| Compound | Space group | Case | Theory | Remark | Formation energy per atom [eV per atom] |
|---|---|---|---|---|---|
| HfTiSi2 | Pmn21 | - | GGA-PBEsol | - | -0.87 |
| Bi2SbGaTe6 | Cm | 2D sheet, 1-layer-thick film | MACE-MPA-0 (machine-learned potential) | doubtful: it includes the strain energy of another functional's geometry | -0.20 |
| La4Hf3ZrO14 | R-3m | - | GGA-PBEsol | doubtful: it includes the strain energy of another functional's geometry | -3.67 |
| NiCu2 | C2/m | - | GGA-PBE | - | 0.01 |
| ZnCd3P8 | C222 | - | PBE+D3 | - | -0.15 |
| SbSn2 | P2 | - | PET-OMAD-S (machine-learned potential) | - | 0.01 |
| NbVN2 | P3m1 | - | WC | doubtful: it includes the strain energy of another functional's geometry | -1.13 |
| Cd2Al3GaS8 | C2 | - | SevenNet-0 (machine-learned potential) | - | -0.91 |
| In9Al2GaTe3Se9 | P31m | - | LDA | doubtful: it includes the strain energy of another functional's geometry | -0.42 |
| Hf2ZrTi3H6 | Pm | - | vdW-DF-cx | - | -0.44 |
| Pt3TeSe3S2 | R3 | - | r²SCAN | doubtful: it includes the strain energy of another functional's geometry | -0.41 |
| CrMoO6 | P4cc | - | revPBE | doubtful: it includes the strain energy of another functional's geometry | -1.51 |